Crystal & Space group & System & Functional & Result \\
\hline
InGaAsSb & R3m, No. 160 & under 6 GPa & DFT-PBE & lowest zone-center optical phonon frequency (negative if imaginary) 33.82 cm⁻¹ \\
ScYN$_{2}$ & R$\bar{3}$m, No. 166 & - & DFT-HSE06 & theoretical minimum direct energy gap 1.703 eV \\
Tl$_{2}$Na$_{2}$PBr & P4mm, No. 99 & at the lattice parameters of Cs$_{2}$Na$_{2}$PBr & DFT-PBEsol & theoretical band-gap energy 0.30 eV \\
KRbFBr & Pmmm, No. 47 & - & DFT-PBEsol & d$_{max}$ from K to its first coordination shell 3.796 Å \\
Te$_{2}$MoO$_{9}$ & P$\bar{3}$m1, No. 164 & under 15 GPa & PET-OMAD-S (machine-learned potential) & atomic volume 13.4 A^3/atom \\
GeSe$_{2}$ & P$\bar{3}$m1, No. 164 & - & DFT (LDA) & density of states within about 0.2 eV of the Fermi energy 0.345 states/eV per atom; average band velocity magnitude at E$_{F}$ 3.440 10⁵ m/s \\
ZrSn3O8 & P3m1 & - & MACE-MPA-0 (machine-learned potential) & ΔE$_{f}$ -1.86 eV per atom \\
Ag$_{2}$Ga$_{2}$TeSe$_{3}$ & Fmm2, No. 42 & - & DFT-PBE & atomic volume 27.1 A^3/atom \\